## α-cristobalite SiO2 (101) with silanol number αOH = 4.9 nm⁻² (single silanols), C atom (in C6H18N3Zr; bonded to 3 H and C; one of 2 alike) of the adsorbed product of the step O-Zr(NEtMe)3* + NH3 → O-Zr(NH2)(NEtMe)2* + HNEtMe (earlier: Zr(NEtMe)4 binds at O-H and loses NEtMe as HNEtMe), at a coverage of 0.61/nm²
r²SCAN on r²SCAN+rVV10 geometries results
remark: the product may have lower forms
ground-state Bader charge of C: 0.07 e
Bader charge of C with the core hole (hole charge included): -1.07 e
increase in the adsorbate's Bader electron population with the core hole (an overestimate of the charge transfer): 0.05
initial-state C 1s CLS range over like atoms (max − min): 0.23 eV